Calculated properties

Q: What does r2SCAN give for Pd3B (Pnma)?
A: The energy of formation is -0.27 eV/atom.

Task: estimate the r²SCAN+U result for Sr12Ti8O27 (P-1).
Answer: energy of formation -3.36 eV/atom

Task: estimate the r2SCAN result for BaC8 (P6/mmm).
Answer: energy of formation -0.10 eV/atom

Q: What does r²SCAN+rVV10 give for C16H11ClO2 (P-1)?
A: The energy of formation is -0.13 eV/atom.

Q: What does r2SCAN give for ScNi15Ge4 (P4/mmm)?
A: The energy of formation is -0.26 eV/atom.

Task: estimate the r²SCAN+rVV10 result for Sn6TeSe2S3 (C2/m).
Answer: energy of formation -0.40 eV/atom

Q: What does r2SCAN give for Ag2B4O7 (P-1)?
A: The energy of formation is -2.03 eV/atom.

Task: estimate the r2SCAN result for La5Mg4In (P4/mmm).
Answer: energy of formation -0.23 eV/atom

Q: What does r2SCAN give for ordered Cr2Ga0.5Al0.5 (Cmmm)?
A: The energy of formation is -0.11 eV/atom.

Q: What does r²SCAN+rVV10 give for C14H20CoN10O8 (P-1)?
A: The energy of formation is -0.44 eV/atom.

Task: estimate the r2SCAN result for Sc3HfIr12 (P4/mmm).
Answer: energy of formation -0.70 eV/atom

Q: What does r2SCAN give for FrAgF4 (Immm)?
A: The energy of formation is -1.89 eV/atom.